Calculated properties

- MgCr<sub>2</sub>S<sub>4</sub> [Fd-3m]: derived from the RPA on formation and cohesion (on r2SCAN's orbitals) −ΔH<sub>f</sub> per unit mass (RPA) 3.110 kJ/g
- alpha-Ti<sub>3</sub>AlC<sub>2</sub>: derived from the RPA on formation and cohesion (on r2SCAN's orbitals) −ΔH<sub>f</sub> per unit mass (RPA) 2.454 kJ/g
- CaLaC [R3m]: derived from the RPA on formation and cohesion (on r2SCAN's orbitals) −ΔH<sub>f</sub> per unit mass (RPA) 0.01 kJ/g
- zinc blende CdSe [F-43m]: derived from the RPA on formation and cohesion (on r2SCAN's orbitals) −ΔH<sub>f</sub> per unit mass (RPA) 0.732 kJ/g